crystal & system & method & remark & metastable (4+/3+) defect level above the top of the valence band [eV] \\
\hline
m-HfO$_2$ & C substitutional on O paired with a W substitutional on Hf & r²SCAN & the host may rearrange around C_O–W_Hf(+4); C_O–W_Hf can rearrange into a lower defect & 1.24 \\